Simulation summary

crystal	case	method	remark	result
atomic O adsorbed on Ru(0001) precovered with 1.3 dmpd per nm²	1.59 nm² cell, dmpd: 2,4-dimethylpentadienyl	RPBE//rev-vdW-DF2	the same calculation in rev-vdW-DF2 missed its lab check on clean surfaces	formation energy relative to H₂O(g) and H₂(g) -0.15 eV
one Cl atom replacing one O atom in amorphous In-Ga-Zn oxide (In:Ga:Zn atomic ratio 1:3:6)	O site with Ga–O = 1.82 Å and Zn–O = 1.87, 1.94 Å before defect formation, E_F = E_CBM, chemical potentials from ½Cl₂ and ½O₂	HSE06	a learned potential made the glass; not checked against measurements; one site in one model	formation energy of the defect in the +1 charge state 2.24 eV
CHCHCHCH(C)O adsorbed on Mo(111)	-	RPBE//rev-vdW-DF2	the same calculation in rev-vdW-DF2 missed its lab check	E_f [CH₄(g)/H₂O(g)/H₂(g) reference] 5.71 eV
an interstitial O2 molecule in amorphous InGaZnO4 of low density (5.24 g/cm³)	at a site beside a void where it rests at charge 0 as a triplet O2 molecule, with O bonded to no metal, and O bonded to no metal, Fermi level at the conduction band minimum, against O2 gas	HISS	a learned potential made the glass; not checked against measurements, and a related check on crystals missed; without dispersion; one site in one model	formation energy of the defect in the 0 charge state 0.01 eV; formation energy of the defect in the -1 charge state -0.22 eV; formation energy of the defect in the -2 charge state -1.32 eV
Rh(111) with adsorbed COOH	-	rev-vdW-DF2	this method missed its lab check	E_f [H₂O(g)/CH₄(g)/H₂(g) reference] 1.16 eV
atomic Ir adsorbed on Ir(111) precovered with 3.9 C per nm²	1.03 nm² cell	RPBE//rev-vdW-DF2	the same calculation in rev-vdW-DF2 missed its lab check on clean surfaces; the search may have missed a lower arrangement of the layer	formation energy relative to the Ir bulk phase 1.53 eV; E_ads − E_ads(clean surface), positive if weaker -0.19 eV
molecular O₂ at an interstitial site in a-In-Ga-O (In:Ga atomic ratio 1:2)	site: beside a void, form at q = 0: triplet O₂, metal bonds: none on either O, E_C − E_F = 0 eV, reference: O₂(g)	HSE06 (relaxed in HSE06)	a learned potential made the glass; not checked against measurements, and a related check on crystals missed; without dispersion; one site in one model; includes a lasting rearrangement of the glass	formation energy of the defect in the -1 charge state 0.65 eV; formation energy of the defect in the -2 charge state 0.00 eV
CH₃CH(CH₂)NCHCNCCH₂ on Ni-terminated δ-Ni₂Si(100), indexed with b < a < c	-	rev-vdW-DF2	this method missed its lab check	E_f [CH₄(g)/NH₃(g)/H₂(g) reference] 8.34 eV
adsorbed SiN on Al/Co-terminated CoAl(110)	-	optB88-vdW//rev-vdW-DF2	the same calculation in rev-vdW-DF2 missed its lab check	E_f [NH₃(g)/SiH₄(g)/H₂(g) reference] -0.55 eV
interstitial F in amorphous In-Ga-Zn oxide (In:Ga:Zn = 4:2:3)	at a site where it rests at charge -1 as a fluoride ion, with F bonded to Zn at 2.08 Å, Zn at 2.19 Å, Zn at 2.29 Å, Fermi level at the conduction band minimum, against ½F2	HSE06	a learned potential made the glass; not checked against measurements; one site in one model	formation energy of the defect in the -1 charge state -2.96 eV
CH₃CH₂CH₂ on Si-terminated C54-TiSi₂(111)	-	optB88-vdW//rev-vdW-DF2	the same calculation in rev-vdW-DF2 missed its lab check	formation energy relative to CH₄(g) and H₂(g) 1.41 eV
Rh(cyclo[CCHCHCHCH])(CO)2 adsorbed on Al/Rh-terminated RhAl(110)	-	optB88-vdW//rev-vdW-DF2	the same calculation in rev-vdW-DF2 missed its lab check	E_form using solid Rh and CH₄, H₂O and H₂ gases as references 7.83 eV